First-principles data

hexagonal CoPd₅ (space group P6̄m2), -0.8% isotropic strain within the (0001) plane by r2SCAN+rVV10 → average DOS within approximately ±0.2 eV of the Fermi level 1.091 states/eV per atom, spin polarization near the Fermi level -60.38 %, maximum spin magnetic moment on a single atom 2.227 μ_B, E_strained − E_unstrained 2.053 meV atom⁻¹, mean in-plane normal stress in the tension-positive convention -2.928 GPa
Ti3Ni4 (space group I4/mmm) by HSE12s → average DOS within approximately ±0.2 eV of the Fermi level 0.660 states/eV per atom
Ta4Co7Ag (space group R-3m), -1% uniaxial strain along [1-100] by r²SCAN → lattice parameter c 24.74 Å, ρ_calc 12.84 g/cm^3, mean nearest-neighbour distance 2.506 Å, shortest center-to-vertex distance in the Co coordination polyhedron 2.348 Å, d_max from Co to its first coordination shell 2.545 Å, strain averaged over the two transverse directions 0.354 %
rhombohedral Ba₂N (space group R3̄m) by RPA@r2SCAN → formation energy -0.51 eV/atom
orthorhombic CCrNTi₃ (space group Amm2), parallel (FM) spin order by WC → average DOS within approximately ±0.4 eV of the Fermi level 0.601 states/eV per atom, spin polarization near the Fermi level -1.98 %, maximum spin magnetic moment on a single atom 0.382 μ_B
hexagonal C₂SeSn₄Te (space group P6̄m2) by HSE12 → average DOS within approximately ±0.2 eV of the Fermi level 0.281 states/eV per atom
monoclinic AgHgLiS₃SnTe (space group Cm) by PET-OMat-S (machine-learned potential) → B_0 32 GPa
trigonal Al₅As₄InP₂ (space group P3m1), +2% axial strain along [11̄00] at fixed cross-section by HSE → average electron effective mass 0.33 m₀
rhombohedral MnO₃Ti (space group R3c) by rSCAN → net spin moment 0.00 μB per atom
tetragonal Al₅Co₂Pt (space group I4/mmm) by HSE → elastic stiffness c33 171.9 GPa, elastic stiffness c44 61.57 GPa, ν_VRH 0.319, longitudinal sound speed in the polycrystalline material 5.878 km s⁻¹, polycrystalline transverse sound velocity 3.033 km s⁻¹, Debye characteristic temperature from elastic data 429.1 K
ZrNi5Ag2 (space group I4/mmm) by r²SCAN → ρ_calc 9.359 g/cm^3, mean nearest-neighbour distance 2.613 Å, lattice parameter a 3.822 Å, lattice parameter c 14.59 Å, average Ni-site bond length (12 nearest neighbors) 2.655 Å
orthorhombic Co₄Fe₄NiPt (space group Amm2), -4.5% axial strain along [001] at fixed cross-section by GGA-PBEsol → net spin moment 1.60 μB per atom
Cd3Zn2Se5 (space group Imm2) by WC (remark: doubtful: it includes the strain energy of another functional's geometry) → formation energy -0.60 eV/atom
orthorhombic CuInSe₄Sn (space group Imma) by r²SCAN → ρ_calc 6.003 g/cm^3, mean nearest-neighbour distance 2.520 Å, lattice parameter a 7.814 Å, b 7.852 Å, lattice parameter c 11.05 Å, average Se-site bond length (4 nearest neighbors) 2.667 Å [experiment: CuInSe4Sn (tetragonal): density = 5.58 g/cm³ (calculated from X-ray cell)]
tetragonal IrRu (space group I4₁/amd) by PBEsol+DMFT → maximum long-time d-shell magnetic moment in the paramagnetic phase 0.094 μ_B, largest instantaneous d-shell magnetic moment 1.570 μ_B, quasiparticle mass renormalization 1.113
AgYPo2 (space group Imma) by DFT-LDA (remark: doubtful: it includes the strain energy of another functional's geometry) → formation energy -0.48 eV/atom
orthorhombic Al₈P₅Sb₃ (space group Amm2) by mTASK → harmonic mean of the directional hole effective masses 0.376 m₀
orthorhombic Cl₁₀CsP₂Rb₃ (space group Pmm2) by r²SCAN → formation energy -1.50 eV/atom
AgPd2Zn (space group P4/mmm), started as Cmmm by r2SCAN+SOC → volume 15.1 A^3/atom
tetragonal Co₅Ni₂PdPt₂ (space group P4/mmm) by GGA-PBEsol → ρ_calc 12.65 g/cm^3, mean nearest-neighbour distance 2.508 Å, lattice parameter a 2.595 Å, lattice parameter c 17.71 Å, average Co-site bond length (12 nearest neighbors) 2.566 Å
SnTe (space group P63/mmc) by vdW-DF-cx → average DOS within approximately ±0.2 eV of the Fermi level 0.171 states/eV per atom, Fermi-surface average of v_F 5.753 10⁵ m/s
Zn4P6N12S (space group I-43m), -3% uniaxial strain along [111] by GGA-PBEsol → average electron effective mass 3.65 m₀
LaCuOS (space group P4/nmm), on the lattice of LaCuOSe by r²SCAN → minimum optical phonon frequency ω_min at the Γ point (imaginary modes negative) 41.14 cm⁻¹, mean high-frequency relative permittivity 6.553, orientationally averaged refractive index in the long-wavelength limit 2.560
hexagonal Co₆MoTi (space group P6̄m2), at a pressure of 16 GPa by r²SCAN → theoretical band gap E_g 0.00 eV
Ta2V4FeIr (space group Pm) by BLYP → average DOS within approximately ±0.2 eV of the Fermi level 0.730 states/eV per atom
cubic GeMnRhRu (space group F4̄3m), -1% isotropic strain within the (001) plane by MACE-MPA-0 (machine-learned potential) → volume 13.8 A^3/atom
triclinic C₁₈H₄Cl₄As₄S₄ (space group P1̄) by HSE06+D3 → volume 16.8 A^3/atom
Nb2MoWS6Se2 (space group P1), -3% biaxial strain in the (001) plane, other dimensions held by DFT-LDA (remark: doubtful: the cells may differ in a second way, such as a distortion that only some of them made, so their differences needn't come from the stated change) → average DOS within approximately ±0.4 eV of the Fermi level 0.501 states/eV per atom
rhombohedral CrF₆Fr (space group R3̄m), ↑↓↑↓ spin stacking of (101̄0) planes by r²SCAN → ρ_calc 4.478 g/cm^3, mean nearest-neighbour distance 1.951 Å
cubic Cu₇O₁₂Sc (space group Im3̄), +3% isotropic strain within the (110) plane by SevenNet-l3i5 (machine-learned potential) → volume 9.9 A^3/atom
ZnPb4S2Se3 (space group I-4m2) by DFT-LDA → theoretical band gap E_g 0.22 eV
trigonal Ir₂MgSn₂ (space group P3̄m1) by HSE → B_0 144 GPa